Simulation summary

According to LDA (VWN), fluorite-type CoSi2 (Fm-3m) (+2% biaxial strain in the (111) plane) has a calculated Eg of 0.00 eV. At the DFT-LDA level, ordered In0.2Al0.8P (I-4, #82) shows a calculated Eg of 1.51 eV. At the HSE06 hybrid DFT level, MgCd2Zn2S5 (Imm2, #44) (+1% (001) biaxial strain) shows a calculated Eg of 2.76 eV. According to r2SCAN+SOC, WNi3 (Pm-3m) has a calculated Eg of 0.00 eV.